We ran r²SCAN+rVV10 on the etch step *Zn + *SH + HCl(g) → *Zn-Cl + H2S(g) (HCl turning SH into H2S) on zinc-blende ZnS(110) with one H$_2$S per top-layer Zn, one third dissociated into SH and H (1.22 nm² supercell) (remark: the reference surface relaxed to a lower form) and found that its d(Zn-Cl) in the product for the intended bond is 4.48 Å.